We ran ωB97M-V/SMD//B3LYP-D4 on the transition state for anionic OH⁻ cleavage of the Sc-O bond in the Sc2O3 model cluster ScF2(H2O)-OSc(OH)2(H2O), in aqueous solution (3 further explicit waters, etchant at 1 mol/L, hydrolysis; at this point: Sc-O breaks and H transfer) and found that its Sc-O Wiberg bond order (bond to the leaving group) is 0.13, its net atomic charge of the scandium centre from intrinsic atomic orbitals is 1.42 e and its IAO-derived partial atomic charge on the O being displaced is -0.71 e.